DFT results

r²SCAN run on monoclinic Rh₆PdCu in C2/m, +0.75% biaxial strain parallel to (001) finished: DOS near EF (about ±0.4 eV) = 1.310 states/eV per atom, strain energy per atom = 1.972 meV per atom, direction-averaged in-plane stress σip (positive for tension) = 3.003 GPa